Simulation summary

compound	symmetry	case	method	remark	result
tetragonal WAs₂	I4/mcm	-	rev-vdW-DF2	-	average DOS within approximately ±0.2 eV of the Fermi level 0.614 states/eV per atom; Hill-averaged shear modulus GH 71.48 GPa; Hill-averaged Young's modulus 185.9 GPa; C11 268.7 GPa; C12 69.66 GPa; C13 123.8 GPa
trigonal PdNi₂	P-3m1	+1.5% biaxial strain in the (0001) plane, other dimensions held	rSCAN	doubtful: the run may have ended in a false, metastable or unconverged electronic or spin state	average DOS within approximately ±0.2 eV of the Fermi level 1.032 states/eV per atom; mean magnitude of the group velocity on the Fermi surface 3.040 10⁵ m/s; maximum site-projected spin moment 0.001 μB
tetragonal TaTiVMo₅	I4mm	-	DFT-PBEsol	-	average DOS within approximately ±0.2 eV of the Fermi level 0.659 states/eV per atom
2H-WSSe	P63mc	-	rev-vdW-DF2	-	average DOS within approximately ±0.2 eV of the Fermi level 0.313 states/eV per atom
Zr6SiP2	P-62m	-	vdW-DF2	-	average DOS within approximately ±0.2 eV of the Fermi level 0.324 states/eV per atom
tetragonal YIrAl₆	P4/mmm	-	DFT-HSE06	-	average DOS within approximately ±0.2 eV of the Fermi level 0.279 states/eV per atom
tetragonal Pt₂Pd₃Cu	P4/mmm	+1.6% uniaxial strain along [100]	DFT-HSE06	-	average DOS within approximately ±0.2 eV of the Fermi level 0.919 states/eV per atom
tetragonal Ti₂CoCu	P4/mmm	-	r2SCAN+rVV10	doubtful	average DOS within approximately ±0.2 eV of the Fermi level 0.627 states/eV per atom; mean magnitude of the group velocity on the Fermi surface 3.269 10⁵ m/s; maximum site-projected spin moment 1.511 μB
orthorhombic Al₄NP₂Sb	Pmm2	-	DFT-r2SCAN	-	average DOS within approximately ±0.2 eV of the Fermi level 0.058 states/eV per atom
tetragonal W₂RuNi	P4/mmm	-	SCAN	-	average DOS within approximately ±0.2 eV of the Fermi level 0.494 states/eV per atom; mean magnitude of the group velocity on the Fermi surface 5.325 10⁵ m/s
monoclinic Fe₂Pd₃Ni₃	Pm	-1.5% biaxial strain in the (001) plane	AM05	-	average DOS within approximately ±0.2 eV of the Fermi level 1.024 states/eV per atom; spin polarization P close to the Fermi level -61.28 %; maximum site-projected spin moment 2.755 μB
VMo4Sn	Cmmm	-	rev-vdW-DF2	-	average DOS within approximately ±0.2 eV of the Fermi level 1.017 states/eV per atom